{"formula": "GeO2 film on the Ge(001) substrate", "case": "Ge atom (bonded to 4 Ge at 2.45 to 2.46 Å; 8.4 Å into the Ge from the interface) in a stack", "xc": "r²SCAN ΔSCF on HSE06 geometries", "remark": "atoms' shifts narrowly missed their lab check; one small model of the interface", "Ge 2p binding energy shift relative to the average inside the Ge layer [eV]": 0.00}